Formula, Case, Method, Remark, "Energy change on adding nitrogen to the stoichiometric interface from N2 at 0 K, no correction applied [eV per N added]"
a shorted capacitor of polar (Pca21) Hf0.5Zr0.5O2 (001) between Mo(110) electrodes, "8 cation planes thick, ordered alloy, bcc Mo strained to fit the film, abrupt single-domain model, polarization counted from cubic fluorite, with 1/2 N added for each outermost cation at its top interface, polarized away from the top interface", PBEsol on r²SCAN+rVV10 geometries, not checked against measurements; includes any change in the interface's reconstruction, -1.89
a shorted capacitor of wurtzite Al0.67Sc0.33N (0001) between Pt(111) electrodes, "8 cation planes thick, ordered alloy with zigzag chains of the rarer cation, fcc Pt strained to fit the film, abrupt single-domain model, with 1/3 N added for each outermost cation at its top interface, polarized away from the top interface", PBEsol with a finer k-mesh on r²SCAN+rVV10 geometries, not checked against measurements; includes any change in the interface's reconstruction, 0.63